When tetragonal BaCoSnTe4 in I-4 is calculated with MS2, the largest spin moment on one atom is 2.319 μB.

We ran PBE on orthorhombic ZrCrGe2 in Immm and found that its largest spin moment on one atom is 0.250 μB.